First-principles data

Calculations on RbKH2I4 in I4 with GGA-PBEsol yield a hole effective mass (harmonic mean over directions) of 0.800 m₀ and a ΔE relative to the I422 ordered structure (100% unlike pairs) of -1.434 meV/atom.
With GGA-PBEsol, we obtain for Pb₃S₂Te in Immm, No. 71 (remark: without LO-TO splitting) a highest Γ-point phonon frequency of 202 cm-1.